First-principles data

| Formula | Space group | Case | Method | Remark | Result |
|---|---|---|---|---|---|
| Ca2Cu3 | P-3m1 | - | HSE06 | - | electronic density of states near the Fermi level (within about 0.2 eV) 0.429 states/eV per atom |
| C4HfW2Zr (010) surface | C2/m | 4.7 Å slab | PBEsol | - | electronic density of states near the Fermi level (within about 0.2 eV) 0.496 states/eV per atom |
| CaScPt2Al | I-4m2 | (100) surface, 10.4 Å film | HSE06 | - | electronic density of states near the Fermi level (within about 0.2 eV) 0.424 states/eV per atom |
| HfNZr2 | R-3m | - | LDA | - | electronic density of states near the Fermi level (within about 0.2 eV) 1.077 states/eV per atom; mean Fermi speed 2.818 10⁵ m/s |
| Fe3Ge2 | R-3m | - | r2SCAN | - | electronic density of states near the Fermi level (within about 0.2 eV) 0.451 states/eV per atom; spin polarisation near the Fermi level -10.91 %; largest on-site spin moment 2.441 μ_B |
| AsMgPd2 (001) surface | Cmcm | 14.4 Å slab | r2SCAN | - | electronic density of states near the Fermi level (within about 0.2 eV) 0.411 states/eV per atom |
| Cu5Pd4 (110) surface | I4/mmm | 5.7 Å slab | BEEF-vdW | doubtful | electronic density of states near the Fermi level (within about 0.2 eV) 0.481 states/eV per atom |
| N4Ti3V2 | C2/m | - | PBEsol | - | electronic density of states near the Fermi level (within about 0.2 eV) 0.319 states/eV per atom |
| CaGa2Pt2Sc (11-20) surface | P-3m1 | 6.6 Å slab | HSE12s | - | electronic density of states near the Fermi level (within about 0.2 eV) 0.739 states/eV per atom |
| AlNiRh2 (110) surface | Fm-3m | 6.2 Å slab | PBEsol | - | electronic density of states near the Fermi level (within about 0.2 eV) 1.216 states/eV per atom; spin polarisation near the Fermi level -11.74 %; largest on-site spin moment 0.668 μ_B |
| Au2PdSn4 (110) surface | C2/m | 3.9 Å slab | HSE06 | doubtful | electronic density of states near the Fermi level (within about 0.2 eV) 0.453 states/eV per atom |
| Ru | - | - | r2SCAN | - | electronic density of states near the Fermi level (within about 0.2 eV) 0.781 states/eV per atom; mean Fermi speed 6.707 10⁵ m/s |